Simulation summary

With PBEsol on HSE06 geometries, we obtain for Zn on Al's site next to interstitial H in α-Al2O3 (space group R-3c) (charge +1, spin 1/2, about C1 symmetry, nucleus: O with 3 Al at 1.89 to 1.98 Å, with the most spin) an a_iso(¹⁷O) of -23.9 MHz, an axial component of the ¹⁷O hyperfine tensor, (A∥ − A_iso)/2 of -77.1 MHz, a CQ(¹⁷O) of -7.13 MHz and a site spin magnetisation (Voronoi-cell integration) of 0.496 electrons.
Calculations on the reaction Hf(N(CH3)2)3(Cp)* + H* → Hf(N(CH3)2)2(Cp)* + HN(CH3)2* on Si-terminated HfSi(210) (axes b < c < a) with harmonic transition-state theory on r²SCAN+rVV10//rev-vdW-DF2 (remark: the same calculation in rev-vdW-DF2 missed its lab check on barriers; only an estimate, as no saddle converged) yield a log10 k_fwd (s⁻¹ per site, unit coverages) at 200 °C of -6.2, a log10 k_fwd (s⁻¹ per site, unit coverages) at 300 °C of -3.1, a log10 k_fwd (s⁻¹ per site, unit coverages) at 400 °C of -0.8 and a log10 kb (s⁻¹ per site, unit coverages) at 300 °C of -18.6.
Calculations on In in place of one N atom in the top plane of the TiN(100) surface (In relaxes off the site) with r²SCAN+rVV10 on rescaled rev-vdW-DF2 geometries (remark: the same calculation in rev-vdW-DF2 missed its lab check on pure metals; run without spin, though it may be magnetic; reference state: run without spin, though it may be magnetic) yield a segregation energy relative to the equivalent site 4.3 Å below the surface (negative if this site is favored) of -8.57 eV.
With r²SCAN+rVV10, we obtain for a Ru-on-Pb substitution (Ru_Pb) in galena (lead monosulfide) a closest ruthenium–sulfur distance, charge state 0 of 2.46 Å and a displacement of Ru from the lattice site in charge state 0 of 0.01 Å.